We ran PET-OMAD-S (machine-learned potential) on I substituting for Cl in Sr2CuO2Cl2 in I4/mmm (1 in 10) and found that its ΔE_sub is 1.5 eV.